With r2SCAN meta-GGA, we obtain for an O atom (bonded to 1 Ga and 3 Zn; 2.69 Å from the defect) at an O vacancy holding two H (charge 0; as two H on metals; the missing O was bonded to 2 In and 1 Zn; nearest metals In at 2.0 Å, In at 2.1 Å, Zn at 2.2 Å, Ga at 2.9 Å and Zn at 3.3 Å) in InGaZnO4 quenched into the amorphous state at 3 K ps⁻¹ (remark: not checked against measurements; a learned potential made the glass; with the core hole its sign may differ) an initial-state ΔBE(O 1s) vs. the O mean in the defect-free film of 0.50 eV and a change in the atom's initial-state O 1s binding energy on introducing the defect of -0.21 eV.